Calculated properties

When AlZn$_2$Hf$_2$ in Cmmm, #65 is calculated with r2SCAN, the volume per atom is 17.2 Å3/atom.
When Y$_4$BS$_3$ in Cmmm, #65 is calculated with r2SCAN, the volume per atom is 21.0 Å3/atom.
When Zr2Rh2Al in Immm is calculated with r2SCAN, the volume per atom is 17.8 Å3/atom.
We ran r2SCAN on Co$_6$Fe in R$\bar{3}$, #148 and found that its volume per atom is 11.1 Å3/atom.